Simulation summary

According to DFT (r2SCAN), FeNiB2 (Pmn21, orthorhombic) has an energy of formation of -0.2 eV/atom.
According to DFT-PBE, TiNbSi4 (F222, orthorhombic) (remark: doubtful: it includes the strain energy of another functional's geometry) has an energy of formation of -0.6 eV/atom.
According to SevenNet-0+D3(BJ) (machine-learned potential), ordered Na0.125Li0.875F (Fm-3m, cubic) has an energy of formation of -3.0 eV/atom.
At the DFT-PBEsol level, Tl2Ga2TeSe3 (Fmm2) shows an energy of formation of -0.5 eV/atom.
According to PET-MAD-S 1.6 (machine-learned potential), ScGa (Pm-3m, cubic) has an energy of formation of -0.6 eV/atom.
According to PET-OMAD-S+D3(BJ) (machine-learned potential), Sn3Se5S (R3, rhombohedral) has an energy of formation of -0.4 eV/atom.
According to DFT-PBE, TaP (tantalum phosphide) (I41md, tetragonal) (remark: doubtful: it includes the strain energy of another functional's geometry) has an energy of formation of -1.0 eV/atom.
According to DFT-PBE, ReFe3 (P63/mmc, hexagonal) (remark: doubtful: it includes the strain energy of another functional's geometry) has an energy of formation of 0.0 eV/atom.
According to rev-vdW-DF2, Cs2Pd3Se4 (Fmmm, orthorhombic) has an energy of formation of -0.7 eV/atom.
At the DFT-PBEsol level, LaNi2As2 (P4/nmm, tetragonal) shows an energy of formation of -0.9 eV/atom.
At the SevenNet-l3i5 (machine-learned potential) level, TcO2 (P21/c) shows an energy of formation of -1.4 eV/atom. As measured, it has a formation enthalpy of -433.3 kJ/mol (298 K).
According to SevenNet-0+D3(BJ) (machine-learned potential), YNbO4 (yttrium niobate) (P21/c, monoclinic) has an energy of formation of -3.1 eV/atom.
At the DFT (LDA) level, ZrTiSi2 (Pmn21) (remark: doubtful: it includes the strain energy of another functional's geometry) shows an energy of formation of -0.9 eV/atom.
At the DFT (LDA) level, InBN2 (Cm, monoclinic) shows an energy of formation of -0.4 eV/atom.
At the MACE-MPA-0+D3(BJ) (machine-learned potential) level, P2TaNbO8 (Immm, orthorhombic) shows an energy of formation of -2.1 eV/atom.
At the DFT (LDA) level, a sheet of PtPBr (P3m1) (1 layer) (remark: doubtful: it includes the strain energy of another functional's geometry) shows an energy of formation of -0.3 eV/atom.